r2SCAN gives an O atom (bonded to 3 In and 1 Ga; 3.29 Å from the defect) at an O vacancy (charge +2; the missing O was bonded to 2 In and 1 Zn; nearest metals In at 1.7 Å, In at 2.4 Å, Zn at 2.8 Å, Ga at 3.1 Å and Zn at 3.5 Å) in amorphous InGaZnO_x (In/Ga/Zn molar ratio 2/1/2) (remark: such values missed their lab check; a learned potential made the glass) a quadrupole coupling C_Q of ¹⁷O of 0.99 MHz and a field-gradient asymmetry η of 0.88. HSE06 on r2SCAN geometries predicts that an O atom (bonded to 3 Ga; 2.62 Å from the defect) at an O vacancy holding two H (charge 0; as two H on metals; the missing O was bonded to 3 Ga; nearest metals Ga at 1.9 Å, Ga at 1.9 Å, Ga at 2.1 Å, Ga at 3.1 Å and Ga at 3.6 Å) in amorphous In-Ga oxide (In:Ga = 1:5) (remark: such values missed their lab check; a learned potential made the glass) has a quadrupole coupling C_Q of ¹⁷O of 5.57 MHz. LAK on r2SCAN geometries gives an O atom (bonded to 2 In and 2 Zn; to 1 In and 2 Zn without the defect; 3.14 Å from the defect) at an O vacancy holding one H (charge -1; as H on metal; the missing O was bonded to 1 In, 1 Ga and 2 Zn; nearest metals Ga at 2.0 Å, Zn at 2.1 Å, Zn at 2.1 Å, In at 2.5 Å and Ga at 3.3 Å) in amorphous InGaZnO_x (In/Ga/Zn molar ratio 3/1/2) (remark: such values missed their lab check; a learned potential made the glass; it may ionize in a larger cell; metals trap two of the electrons, and in HSE06 such forms are almost never as stable as charge +1) a quadrupole coupling C_Q of ¹⁷O of 2.74 MHz. HSE06 on r2SCAN geometries predicts that an O atom (bonded to 2 Ga and 1 Zn; 2.97 Å from the defect) at an O vacancy holding one H (charge -1; as H on metal; the missing O was bonded to 2 Ga and 1 Zn; nearest metals Zn at 1.7 Å, Ga at 1.9 Å, Zn at 2.5 Å, Zn at 3.0 Å and Ga at 3.1 Å) in amorphous oxide of Ga and Zn in the atomic ratio 1:1 (remark: such values missed their lab check; a learned potential made the glass; metals trap two of the electrons; includes a lasting rearrangement of the glass) has a quadrupole coupling C_Q of ¹⁷O of 4.91 MHz. LAK on r2SCAN geometries predicts that an O atom (bonded to 2 In and 2 Zn; 3.56 Å from the defect) at interstitial H (charge -1; as a hydroxyl; nearest metals In at 2.3 Å, In at 2.5 Å, Zn at 2.5 Å, Zn at 2.6 Å and Zn at 2.7 Å) in amorphous In-Ga-Zn oxide (In:Ga:Zn = 2:1:3) (remark: such values missed their lab check; a learned potential made the glass; metals trap two of the electrons, and in HSE06 such forms are almost never as stable as charge +1) has a quadrupole coupling C_Q of ¹⁷O of 3.11 MHz. HSE06 on r2SCAN geometries predicts that an O atom (of a hydroxyl; neighbours In at 2.23 Å (which has 5 O), In at 2.24 Å (6 O), In at 2.27 Å (6 O); H at 0.987 Å; 0.99 Å from the defect) at two interstitial H from a split H2 (charge 0; as one H on metal and a hydroxyl; the metals nearest to either H are In at 1.8 Å, In at 2.6 Å, In at 2.6 Å, In at 2.6 Å and In at 2.7 Å) in amorphous InGaZnO_x (In/Ga/Zn molar ratio 4/1/1) (remark: such values missed their lab check; a learned potential made the glass) has a quadrupole coupling C_Q of ¹⁷O of -4.64 MHz and a field-gradient asymmetry η of 0.62. HSE06 on r2SCAN geometries gives an O atom (bonded to 2 In, 1 Ga and 1 Zn; 3.53 Å from the defect) at two interstitial H from a split H2 (charge 0; as one H on metal and a hydroxyl; the metals nearest to either H are Zn at 1.9 Å, In at 1.9 Å, Ga at 2.4 Å, In at 2.5 Å and Zn at 3.2 Å) in amorphous InGaZnO4 of low density (4.75 g/cm³) (remark: such values missed their lab check; a learned potential made the glass) a quadrupole coupling C_Q of ¹⁷O of 2.06 MHz. HSE06 on r2SCAN geometries gives an O atom (bonded to 1 In, 1 Ga and 2 Zn; to 1 In, 1 Ga and 1 Zn without the defect; 3.82 Å from the defect) at interstitial H (charge -1; as a hydroxyl; nearest metals Ga at 2.4 Å, In at 2.7 Å, Ga at 3.0 Å, Ga at 3.3 Å and Ga at 3.4 Å) in amorphous In-Ga-Zn oxide (In:Ga:Zn = 1:4:1) (remark: such values missed their lab check; a learned potential made the glass; metals trap two of the electrons, and in HSE06 such forms are almost never as stable as charge +1; includes a lasting rearrangement of the glass; the sign means little, as η is near 1) a quadrupole coupling C_Q of ¹⁷O of -1.60 MHz. r2SCAN predicts that an O atom (bonded to 2 In and 2 Ga; 2.59 Å from the defect) at an O vacancy (charge +2; the missing O was bonded to 1 In and 2 Ga; nearest metals Ga at 2.2 Å, Ga at 2.3 Å, In at 2.5 Å, Ga at 2.8 Å and Ga at 3.6 Å) in amorphous oxide of In and Ga in the atomic ratio 1:1 (remark: such values missed their lab check; a learned potential made the glass) has a quadrupole coupling C_Q of ¹⁷O of -2.82 MHz and a field-gradient asymmetry η of 0.51. LAK on r2SCAN geometries gives an O atom (bonded to 4 Zn; 3.80 Å from the defect) at interstitial H (charge +1; as a hydroxyl; nearest metals Zn at 2.4 Å, Zn at 2.4 Å, Zn at 2.5 Å, Zn at 2.6 Å and Zn at 2.8 Å) in amorphous Ga-Zn oxide (Ga:Zn = 1:5) (remark: such values missed their lab check; a learned potential made the glass; includes a lasting rearrangement of the glass) a quadrupole coupling C_Q of ¹⁷O of 2.03 MHz. r2SCAN gives an O atom (bonded to 1 In and 3 Zn; 2.93 Å from the defect) at an O vacancy (charge 0; the missing O was bonded to 2 In and 2 Zn; nearest metals Zn at 1.7 Å, In at 1.9 Å, In at 2.3 Å, Zn at 2.3 Å and Zn at 2.9 Å) in amorphous In-Zn oxide (In:Zn = 1:5) (remark: such values missed their lab check; a learned potential made the glass; it may ionize in a larger cell) a quadrupole coupling C_Q of ¹⁷O of -1.89 MHz and a field-gradient asymmetry η of 0.82. HSE06 on r2SCAN geometries gives an O atom (of a hydroxyl; neighbours Zn at 2.13 Å (which has 4 O), In at 2.24 Å (6 O), In at 2.40 Å (5 O); H at 0.990 Å; 0.99 Å from the defect) at interstitial H (charge +1; as a hydroxyl; nearest metals Zn at 2.2 Å, In at 2.6 Å, In at 2.7 Å, In at 2.7 Å and In at 2.9 Å) in amorphous oxide of In and Zn in the atomic ratio 1:1 (remark: such values missed their lab check; a learned potential made the glass) a quadrupole coupling C_Q of ¹⁷O of -4.31 MHz and a field-gradient asymmetry η of 0.83. r2SCAN predicts that an O atom (bonded to 3 In and 1 Ga; 2.69 Å from the defect) at an O vacancy holding two H (charge +2; as one H on metal and a hydroxyl; the missing O was bonded to 3 In and 1 Ga; nearest metals In at 2.1 Å, Ga at 2.2 Å, In at 2.2 Å, In at 2.5 Å and In at 3.4 Å) in amorphous oxide of In and Ga in the atomic ratio 3:1 (remark: such values missed their lab check; a learned potential made the glass) has a quadrupole coupling C_Q of ¹⁷O of 1.84 MHz and a field-gradient asymmetry η of 0.20. LAK on r2SCAN geometries predicts that an O atom (bonded to 3 Ga; 2.75 Å from the defect) at interstitial H (charge +1; as a hydroxyl; nearest metals Ga at 2.4 Å, Ga at 2.4 Å, Ga at 2.6 Å, Ga at 2.7 Å and Ga at 3.4 Å) in amorphous Ga2O3 (remark: such values missed their lab check; a learned potential made the glass) has a quadrupole coupling C_Q of ¹⁷O of 5.91 MHz. r2SCAN with semicore states predicts that an O atom (bonded to 1 Ga and 2 Zn at 1.82 to 1.98 Å) in amorphous InGaZnO_x (In/Ga/Zn molar ratio 2/3/1) (pristine, quenched model 5) (remark: such values missed their lab check; a learned potential made the glass) has a quadrupole coupling C_Q of ¹⁷O of 5.42 MHz. r2SCAN predicts that an O atom (bonded to 4 In; 3.46 Å from the defect) at an O vacancy (charge +2; the missing O was bonded to 3 In; nearest metals In at 2.3 Å, In at 2.5 Å, In at 2.8 Å, In at 3.2 Å and In at 3.2 Å) in amorphous In-Zn oxide (In:Zn = 5:1) (remark: such values missed their lab check; a learned potential made the glass) has a quadrupole coupling C_Q of ¹⁷O of 1.40 MHz and a field-gradient asymmetry η of 0.76.